compound  space group  functional  calculated energy band gap [eV]
ScNbC2  R-3m  r2SCAN meta-GGA  0.00